Computed values

Task: estimate the r2SCAN ΔSCF on r2SCAN+rVV10 geometries result for a surface W atom (bonded to 10 W, and to C and O of the adsorbate; 0.2 Å above the adsorbate-free surface's top heavy atom; one of 2 alike) beside reacted acetic acid (split into C2H4O (on W) and O (on W)) on uncovered (110) face of tungsten (surface concentration Γ = 0.88 nm⁻²) (remark: its lab check passed, but had no case like this; other products may be lower).
Answer: W 4f7/2 core-level binding energy relative to E_F (calibrated against one experimental peak) 31.42 eV, W 4f7/2 binding energy shift relative to the substrate peak 0.03 eV, initial-state term of ΔE_B(W 4f7/2) relative to the substrate line 0.15 eV and final-state term of ΔE_B(W 4f7/2) relative to the substrate peak -0.12 eV